DFT results

Al1 Hf2 Ru3 (#164) / PET-OMAD-S (machine-learned potential) / transverse sound velocity vt of the polycrystalline aggregate 2.818 km/s / elastic-constant Debye temperature TD 376.4 K
Mo5 Re2 W1 (#115) / SevenNet-0 (machine-learned potential) / transverse sound velocity vt of the polycrystalline aggregate 2.425 km/s / elastic-constant Debye temperature TD 324.5 K